Computed values

We ran r²SCAN+rVV10 on glassy In-Ga-O (cation ratio In:Ga = 79:21) (remark: a learned potential made the glass) and found that its harmonic heat capacity (100 K) is 0.170 J/(g K), its harmonic heat capacity (150 K) is 0.247 J/(g K), its harmonic heat capacity (200 K) is 0.306 J/(g K), its harmonic heat capacity (250 K) is 0.349 J/(g K), its harmonic heat capacity (300 K) is 0.379 J/(g K) and its harmonic heat capacity (400 K) is 0.417 J/(g K).

When glassy Se$_{0.52}$Ge$_{0.22}$Si$_{0.14}$Te$_{0.12}$ is calculated with r²SCAN+rVV10 (remark: a learned potential made the glass), the harmonic heat capacity (500 K) is 0.317 J/(g K) and the harmonic heat capacity (600 K) is 0.320 J/(g K).

We ran r²SCAN+rVV10 on amorphous Ge17Si15As8Se60 (remark: a learned potential made the glass) and found that its harmonic heat capacity (100 K) is 0.222 J/(g K), its harmonic heat capacity (150 K) is 0.272 J/(g K), its harmonic heat capacity (200 K) is 0.300 J/(g K), its harmonic heat capacity (250 K) is 0.317 J/(g K), its harmonic heat capacity (300 K) is 0.328 J/(g K) and its harmonic heat capacity (400 K) is 0.339 J/(g K).

When glassy Ge$_{0.44}$Se$_{0.26}$Te$_{0.19}$In$_{0.11}$ is calculated with r²SCAN+rVV10 (remark: a learned potential made the glass), the harmonic heat capacity (100 K) is 0.207 J/(g K), the harmonic heat capacity (150 K) is 0.240 J/(g K), the harmonic heat capacity (200 K) is 0.256 J/(g K), the harmonic heat capacity (250 K) is 0.264 J/(g K), the harmonic heat capacity (300 K) is 0.268 J/(g K) and the harmonic heat capacity (400 K) is 0.273 J/(g K).